DFT results

Crystal, Space group, Case, Method, Calculated lowest direct band-gap energy E_dir [eV]
CaO2 (1 0 0), "Pna21, orthorhombic", t_film = 10.5 Å, DFT-HSE06, 3.980
Bi5SbSe2Te7, "Cm, monoclinic", "2D form, layer count 2", HSE06+D3, 0.918
Ga2Al2P3As, "P3m1, trigonal", -, DFT-HSE06, 2.207
ZrPt2Se5Te, "Cm, monoclinic", "2D form, layer count 3", HSEsol, 1.071
Rb4HfTe4, I-42m, "(110) surface, 5.2 Å film", DFT-PBEsol, 2.126
CdHgZnS3, P21, "(100) surface, 12.0 Å film", r2SCAN+D3(BJ), 1.782
Na5GaGe2 (1 0 0), "P21/m, monoclinic", t_film = 11.1 Å, HISS, 0.784
Cs2PtHgBr6 (1 0 0), "I4/mmm, tetragonal", t_film = 3.9 Å, DFT-HSE06, 2.512